DFT results

1. Si(001)-(2×1) surface terminated with hydrogen except at the reaction site, band of the antisymmetric deformation of GeH3 bonded to Ge (4 modes per cell) at the reacting site after the step Ge2H6(g) → GeH3* + GeH3* (at the two atoms of one dimer (bare Ge and bare Ge)), 2.4 nm² cell: r²SCAN+rVV10 (remark: not checked against measurements; this method's intensities are noisy on Si and Ge, and weak ones by twofold or more; the product may have lower forms) infrared intensity (per cell, field normal to the surface) 4.8 km/mol
2. amorphous SiO₂ surface carrying 4.1 × 10¹⁴ OH/cm², band of the O-H stretch of hydrogen-bonded OH bonded to Si (the lower in wavenumber of 2 such; one mode per cell) at the reacting site after the step O-H* + SiH3(NiPr2) → O-SiH3* + HNiPr2, 1.5 nm² cell: PBEsol (remark: not checked against measurements; one small patch, and a learned potential made the glass; the product may have lower forms) infrared intensity (per cell, field normal to the surface) 0.0 km/mol